First-principles data

We ran optB88-vdW//rev-vdW-DF2 on the IrSi(011) surface reaction cyclo[C(CHCH₃)CHCHCHCH]* → cyclo[C(CHCH₂)CHCHCHCH]* + H* (silicon termination, unit cell with b < a < c) (remark: not checked against measurements) and found that its reaction energy relative to isolated adsorbed species, without coadsorbate interactions is 0.43 eV. We ran rev-vdW-DF2//r2SCAN+rVV10 on the reaction triazole → C2H2N3* + H* (by N-H scission; triazole = 1,2,4-triazole) on bare copper(111) (A = 0.88 nm² per cell) (remark: not checked against measurements) and found that its reaction energy before product desorption, relative to the separated reactants is -0.82 eV. We ran rev-vdW-DF2 on the reaction Ru(CH3CH)Cp(CO)2* → RuCp(CO)2* + CH3CH* on Ru(10-11) (remark: this method puts whole depositions too far uphill) and found that its reaction energy relative to isolated adsorbed species, without coadsorbate interactions is -0.66 eV. We ran RPBE//r2SCAN+rVV10 on the etch step *MoOCl3 + *Cl → MoOCl4(g) (the Mo is an adatom, and takes Cl from the terrace) on Mo(110) with 3.6 Cl/nm² on the terrace (surface area of 1.12 nm² per cell) (remark: not checked against measurements; its electronic state is in doubt) and found that its reaction energy to the separated products is 4.21 eV and its energy change to the adsorbed product in its lowest-energy binding mode found is 0.52 eV. We ran optB88-vdW//rev-vdW-DF2 on cleavage of Al(C₂H₅)Cl* into AlCl* and C₂H₅* on γ-TiAl(110) terminated by Al (remark: this method puts whole depositions too far uphill) and found that its reaction energy relative to isolated adsorbed species, without coadsorbate interactions is 0.35 eV. When the reaction O-H* + O-Ru(EtCp)* → (O)2Ru* + EtCpH (later ligand exchange; following O-H* + Ru(EtCp)(dmpd) → O-Ru(EtCp)* + Hdmpd; the grafted Ru is bonded to one O and one OH of the surface; dmpd = 2,4-dimethylpentadienyl) on amorphous SiO2 with 4.1 OH per nm² (1.45 nm² cell) is calculated with r2SCAN+rVV10 (remark: not checked against measurements; one patch of a glass that a learned potential made), the reaction energy to the separated products at the best site found is 3.94 eV. When the reaction Ta(NMe2)5 → C10H29N5Ta* + H* (by C-H scission; Ta(NMe2)5 = pentakis(dimethylamido)tantalum) on bare tungsten(110) (A = 1.13 nm² per cell) is calculated with r2SCAN+rVV10 (remark: not checked against measurements), the adsorbed-product state energy with respect to the isolated reactants (with annealing of the surface) is -3.62 eV. We ran r2SCAN+rVV10 on the reaction O-H* + MoCl5 → O-MoCl4* + HCl (with that O pulled off the surface) on a-MoO₃ surface (4.1 OH nm⁻²) representing the native oxide of molybdenum (A = 1.46 nm² per cell) (remark: not checked against measurements; one patch of a glass that a learned potential made; other bonds change too) and found that its reaction energy from the separated reactants to the separated products is -0.78 eV.